1. Rh₄Sn₃Pb₅ in P4̄3m, uniaxial strain ∥ [110]: +1.2%: r²SCAN minimum optical phonon frequency ω_min at the Γ point (imaginary modes negative) 44.98 cm-1
2. HfSiC2 in P63mc: EV93 calculated Eg (direct) 1.337 eV
3. Sc3PdGa3Ge2 in P-62m: r²SCAN mean density of states in a window of roughly ±0.2 eV centred on EF 0.432 states/eV per atom
4. NbCo5 in P-62m, on the lattice of MnCo5: PBEsol net spin moment 0.55 μB per atom
5. Hg₃Mg₃S₅Te in P3m1: r²SCAN V/N 25.7 Å^3/atom
6. SnSi4C5 in Imm2: PET-MAD-S 1.6 (machine-learned potential) bulk modulus 194 GPa
7. Si7C in P-4m2, at 5 GPa: rMS-RPBEl mean density of states in a window of roughly ±0.2 eV centred on EF 0.036 states/eV per atom
8. Ba₂SrS₃ in Immm: PET-OMAD-S (machine-learned potential) formation energy per atom -2.13 eV atom⁻¹
9. ZrCu₂SiGe in Cmcm: LDA V/N 14.3 Å^3/atom
10. Y₂LaInO in P4/mmm: r²SCAN mean density of states in a window of roughly ±0.2 eV centred on EF 0.630 states/eV per atom, ħω_p (directional average) 3.841 eV, in-plane Drude plasma frequency 3.810 eV, intraband plasma energy for polarisation parallel to the c axis 3.901 eV, (ρλ)_avg over directions 15.89 10⁻¹⁶ Ω m², basal-plane ρλ 15.98 10⁻¹⁶ Ω m²
11. PtAu₂ in P3̄m1: r²SCAN (remark: without LO-TO splitting) highest-frequency Γ mode without LO–TO splitting 144 cm-1
12. TlSeS in P2₁/c: PBEsol minimum optical phonon frequency ω_min at the Γ point (imaginary modes negative) 23.70 cm-1